* W_3 on NH-terminated TiN(111), NH filling every site of the next N layer, lowest flat-lying form: r²SCAN+rVV10 (remark: an idealized termination) shortest W-W internuclear distance in the cluster 2.28 Å, shortest bond length to surface N 2.01 Å, net atomic charge summed over the cluster, Bader method 1.21 e, Hirshfeld-partitioned net spin moment on the supported cluster 1.6 μ_B, cluster–support adhesion energy, E_adh (gas-phase cluster fixed in the adsorbed geometry as reference, positive for binding) 3.12 eV